DFT results

[PBEsol] BSi2As (I-42d, no. 122), (110)-oriented surface, 9.0 Å thick: work function φ = 4.59 eV